MGGAC gives C5H8N4O4 (space group Cc, No. 9) a harmonic mean of the directional hole effective masses of 3.643 m_0. DFT (LDA) predicts that In3Se2S (space group P3m1, No. 156) has a calculated E_g of 0.3 eV. rev-vdW-DF2 gives ordered SnSe1.25Te0.75 (space group P3m1, No. 156) (on the lattice of W4Se5Te3) a N(E) within ~0.4 eV of E_F of 0.596 states/eV per atom. r2SCAN+D3(BJ) predicts that SnBr4 (space group C2/c, No. 15) (at 8 GPa) has a calculated E_g of 2.4 eV. MACE-MPA-0 (machine-learned potential) gives MnNi2Mg3 (space group P4/mmm) (remark: not the ground state) a single-crystal elastic constant C44 of 63.22 GPa, a highest Gamma-point phonon wavenumber of the calculated cell of 256.6 cm^-1, a Poisson's ratio (Voigt–Reuss–Hill average) of 0.292, a v_L (polycrystal) of 5.040 km/s, a polycrystalline transverse sound velocity of 2.730 km/s and a Debye temperature (elastic) of 365.1 K. BEEF-vdW gives Hf7Te (space group Fm-3m, No. 225) a bulk modulus of 108 GPa. DFT (PBEsol) gives ordered Ge0.9Sn0.1 (space group I-4, No. 82) (+0.8% biaxial strain in the (001) plane) a N(E) within ~0.2 eV of E_F of 0.020 states/eV per atom, a ΔE vs. the undeformed cell of 1.017 meV per atom and a mean in-plane stress σ_∥ (positive = tensile) of 0.889 GPa. PET-MAD-S 1.6 (machine-learned potential) gives AgAu2La8 (space group C2/m, No. 12) an E_f of -0.4 eV atom⁻¹. DFT (PBEsol) predicts that TaLaPb2O6 (space group C2/m, No. 12) has an electron effective mass m* of 0.36 m_0. DFT (LDA) predicts that Hg6TeS5 (space group P31m, No. 157) has a lowest optical phonon frequency at Γ (imaginary shown as negative) of 20.48 cm^-1. PET-OMAD-S (machine-learned potential) predicts that BaZnAlGa2 (space group Imm2) has a shear modulus (VRH average) of 33.77 GPa, an E_Hill of 82.92 GPa, a Poisson's ratio (Voigt–Reuss–Hill average) of 0.228, a v_L (polycrystal) of 4.092 km/s, a polycrystalline transverse sound velocity of 2.429 km/s and a Debye temperature (elastic) of 288.4 K. DFT (r2SCAN) predicts that LiFeP (space group P4/nmm) (at 1.5 GPa) has a volume of 13 Å^3/atom. PBEsol+DMFT gives LaYMn2Al6 (space group Fm-3m) a max. long-lived d moment (PM state) of 0.227 μB, an instantaneous d-shell moment (maximum over sites) of 1.815 μB and a quasi-particle mass in units of the bare band mass of 1.207. PET-OMat-S+D3(BJ) (machine-learned potential) predicts that Ga6TeSe2S3 (space group P3m1) has a shear modulus (VRH average) of 18.90 GPa, an E_Hill of 47.24 GPa, a single-crystal elastic constant C11 of 93.15 GPa, a single-crystal elastic constant C12 of 22.63 GPa, a single-crystal elastic constant C13 of 11.16 GPa and a single-crystal elastic constant C33 of 37.52 GPa. DFT (PBEsol) predicts that ordered ZnS0.25Se0.75 (space group Pmm2, No. 25) has a harmonic mean of the directional hole effective masses of 0.269 m_0. MACE-MPA-0 (machine-learned potential) gives AlZn7Eu2 (space group P-4m2, No. 115) (+2% uniaxial strain along [110]) a ΔE vs. the undeformed cell of 1.206 meV per atom and a uniaxial stress (tension positive) of 0.946 GPa.